1. wurtzite aluminum nitride, gallium–vacancy defect pair (Ga_Al–Va_Al), charge 0, spin 3/2, about Cs symmetry, nucleus: Al with 4 N at 1.87 to 1.89 Å, 1.88 Å from the atom with the most spin, mean of 2 alike: r2SCAN on HSE06 geometries (remark: the isotropic part lacks core polarization) ²⁷Al isotropic hyperfine coupling constant -7.55 MHz, ²⁷Al anisotropic hyperfine constant b (A∥ = a + 2b) 0.39 MHz
2. alpha-alumina (R-3c), carbon–silicon defect pair (C_O–Si_Al), charge +1, spin 1, about C1 symmetry, nucleus: Al with 5 O at 1.83 to 2.03 Å and 1 C at 2.14 Å, 2.14 Å from the atom with the most spin: r2SCAN on HSE06 geometries (remark: the isotropic part lacks core polarization) ²⁷Al isotropic hyperfine coupling constant 14.6 MHz, ²⁷Al anisotropic hyperfine constant b (A∥ = a + 2b) 3.82 MHz